Computed values

At the r²SCAN+rVV10 level, SrMgS2O8 [P-3m1] shows a harmonic average of the effective mass of holes over crystal directions of 2.339 m_e.
At the rVV10 level, Ti2S2SeTe [P3m1] shows an elastic stiffness c33 of 48.60 GPa, an elastic stiffness c44 of 12.32 GPa and a Hill-averaged Poisson ratio of 0.255.
According to r2SCAN meta-GGA, InAl5P6 [R3] (remark: without LO-TO splitting) has a highest Γ-point phonon frequency of 444 1/cm.
According to DFT (PBEsol), RhCu3Al4 [P4/mmm] has an average volume per atom of 13.0 Å³ per atom.
According to HSE06+D3(BJ), Hf2TiSe3Te3 [P3m1] has a lowest optical phonon frequency at Γ (imaginary shown as negative) of 25.05 1/cm.
According to DFT-LDA, AgCuBr6 [P312] (remark: without LO-TO splitting) has a highest Γ-point phonon frequency of 190 1/cm.
At the HSE12 level, CdAu2Sn [Pm] (lattice parameters set to MgAu2Sn values) shows a DOS within ~0.2 eV of E_F of 0.257 states/eV per atom and a Fermi-surface average of v_F of 10.84 10⁵ m/s.
According to r2SCAN meta-GGA, HfZr2 [I4/mmm] has a DOS within ~0.2 eV of E_F of 1.412 states/eV per atom, a Fermi-surface average of v_F of 3.816 10⁵ m/s, a polarization-averaged intraband plasma energy of 5.714 eV, an ab-plane unscreened plasma frequency of 5.998 eV, a ħω_p,c of 5.097 eV and a ρ_0λ averaged over transport directions of 7.293 10⁻¹⁶ Ω m².
At the DFT (PBEsol) level, delafossite PdCoO2 [R-3m] (+2.4% shear strain between [11-20] and [0001]) shows an e-ph coupling constant of 0.053 and an electron mean free path λ (300 K) of 47.61 nm.
At the HSE06 hybrid DFT level, RbKS5 [Cm] shows a calculated band gap E_g of 2.64 eV.
According to HLE16, FrRb2I2Br [Cm] has a CBM effective mass of 0.47 m_e.
At the MACE-MPA-0 (machine-learned potential) level, In2Al3As5 [R-3m] shows an elastic stiffness c44 of 36.48 GPa, a Hill-averaged Poisson ratio of 0.314, a speed of sound (longitudinal, polycrystalline) of 4.537 km/s, a S-wave velocity of the polycrystalline material of 2.365 km/s and a Debye temperature (elastic) of 288.2 K.
According to PET-OMAD-S (machine-learned potential), K2MgCdBi2 [P-4m2] (remark: without LO-TO splitting) has a highest Γ-point phonon frequency of 217 1/cm.
At the DFT-LDA level, CaMgVI6 [P312] shows a net magnetic moment μ of 0.33 μB per atom.
At the DFT (PBEsol) level, Rb2SrSnS4 [I-42m] (lattice parameters set to K2SrSnS4 values) shows a static ε_r of 8.6.
At the HSE06 hybrid DFT level, Sc2AlN3 [P-3m1] (+2.4% biaxial strain in the (0001) plane, other dimensions held) shows a calculated smallest direct gap of 3.023 eV.
At the r2SCAN meta-GGA level, RbKAuBi [P21/m] (remark: doubtful) shows a static ε_r of 13.2.
At the SevenNet-0 (machine-learned potential) level, TlSiO3 [P-31m] shows a Hill-averaged shear modulus G_H of 22.81 GPa, an aggregate Young's modulus Y (VRH) of 61.76 GPa, an elastic stiffness c11 of 114.8 GPa, an elastic stiffness c12 of 52.42 GPa, an elastic stiffness c13 of 48.65 GPa and an elastic stiffness c33 of 106.2 GPa.
According to r2SCAN meta-GGA, TaW5Nb2 [I4/mmm] has a basal-plane resistivity due to electron-phonon scattering at 300 K of 4.024 μΩ-cm, a phonon contribution to the c-axis resistivity at 300 K of 4.046 μΩ-cm, an e-ph coupling constant of 0.204 and an electron mean free path λ (300 K) of 22.22 nm.
According to r2SCAN meta-GGA, InGa6Sb7 [R3m] has a lowest optical phonon frequency at Γ (imaginary shown as negative) of 25.68 1/cm, a mean κ_lat (T = 300 K) of 16.55 W/(m·K), a κ_lat ⊥ c at 300 K of 18.33 W/(m·K), a lattice contribution to the c-axis thermal conductivity at 300 K of 13.00 W/(m·K) and an isotropic average of the lattice thermal conductivity tensor at 300 K in the absence of isotopic disorder of 16.82 W/(m·K).
According to mBJ, Au3NbTe4 [P-43m] has a harmonic average of the effective mass of holes over crystal directions of 0.352 m_e.
At the SevenNet-0 (machine-learned potential) level, MgGa2 [R-3m] shows a heat of formation of -0.02 eV/atom. Experiment gives MgGa2 (phase not stated) a formation enthalpy of -0.11815 eV/atom (referred to solid Mg and solid Ga).
According to DFT (PBEsol), CsCl-type MnPd ((110) biaxial strain, ε_∥ = +2%, ε_⊥ = 0) (remark: not the ground state) has a lowest optical phonon frequency at Γ (imaginary shown as negative) of 183.7 1/cm.
At the DFT (PBEsol) level, Mg4Rh2SnGe [P-6m2] shows a bulk modulus of 93 GPa.